Computed values

Compound; Symmetry; Method; Bulk modulus B0 [GPa]
Ba1 Cu2 Sb2; No. 129; r²SCAN+rVV10; 67
C5 Nb5 Ti1; No. 8; r2SCAN; 246
Pd1 Ti3; No. 123; r2SCAN; 123
Sr2 Zn3; No. 63; r2SCAN; 31